DFT results

KScTi2O6 (C2/c), (001) surface, 8.8 Å film | r²SCAN | conduction band minimum below the vacuum level: 2.4 eV
Na2YTlBr6 (No. 146), Co-on-Tl substitution (Co_{Tl}), 1-in-4 replacement | HSE | calculated widest DOS gap near the Fermi level EF: 2.738 eV | calculated energy separation between the highest filled and lowest empty states: 2.738 eV | total spin moment ms of the cell: 2 Bohr magnetons | largest local spin magnetic moment μ_spin: 1.953 Bohr magnetons
Ta5Ni8 (R-3m), (10-11) surface, 4.1 Å film | r²SCAN | average nearest-neighbour interatomic distance: 2.410 Å | geometric slab thickness excluding atomic radii: 3.461 Å | shortest interatomic distance: 2.334 Å
Cu4In4SeS7 (Imm2) | GGA-PBEsol | mixing energy relative to CuInS2 and CuInSe2 in the P-4m2 structure: 3.182 meV per atom
MnFe3 (No. 123), (110) surface plane, 5.9 Å thin film | GAM | magnetization M: 2.9 μB per atom
NaNiO2 (No. 59), (010) surface plane, 9.0 Å thin film | HSE | calculated direct band gap: 1.088 eV
V4Mo3 (No. 166), (0001) surface plane, 6.2 Å thin film | r2SCAN+SOC | surface energy σ: 3.3 J/m2
CrMn2C (Cmcm), (110) surface, 10.1 Å film | r²SCAN (remark: doubtful) | surface energy σ: 2.1 J/m2
CaZnPtGe2 (I-4m2), (100) surface, 8.3 Å film | HSE | calculated band gap: 0.0 eV
Mo3MnAl2C2 (No. 8) | GGA-PBEsol | magnetization M: 0.2 μB per atom
Hf2AgCu (No. 99) | r²SCAN | lattice parameter along the a axis: 3.342 Å | cell parameter along the c axis: 6.453 Å
Sr2Bi2O7 (No. 74), Ba-on-Sr substitution (Ba_{Sr}) (site 1 of 2), 1-in-8 replacement | BLYP (remark: doubtful: it includes the strain energy of another functional's geometry) | substitutional energy: 0.4 eV
TaW5Mo (No. 42), (100) surface plane, 7.9 Å thin film | r²SCAN | average nearest-neighbour interatomic distance: 2.576 Å | geometric slab thickness excluding atomic radii: 6.361 Å | shortest interatomic distance: 2.475 Å
GaAlNAs (P2221), (110) surface, 3.6 Å film | TM | conduction band minimum below the vacuum level: 3.2 eV
NbW3SSe7 (No. 6) | HSE | DOS within ~0.4 eV of EF: 0.273 states/eV per atom
Mg3Pd (No. 194), (11-20) surface plane, 4.6 Å thin film | SCAN+rVV10 (remark: doubtful) | DOS within ~0.2 eV of EF: 0.426 states/eV per atom